amorphous As40Ge29S13Te18; r²SCAN+rVV10 (remark: a learned potential made the glass); density: 4.842 g/cm³; Young's modulus: 32.8 GPa; mean coordination: 2.99; mean bond length: 2.495 Å; formation energy: 0.0239 eV/atom
amorphous Al61B39 oxynitride with 23% N; r²SCAN with HSE06's shift (remark: a learned potential made the glass); calculated Tauc gap: 5.52 eV; refractive index at 633 nm: 1.707
amorphous Ti0.6Bi0.4O1.8; r²SCAN with HSE06's shift (remark: a learned potential made the glass); calculated Tauc gap: 3.75 eV; refractive index at 633 nm: 2.407
amorphous Sn0.52Ge0.3In0.18O1.91; r2SCAN meta-GGA (remark: a learned potential made the glass); static dielectric constant: 13.7